According to G0W0+BSE, tetragonal silicon(IV) sulfide (I-42d) has an index of refraction at 589 nm (excitons included) of 2.357.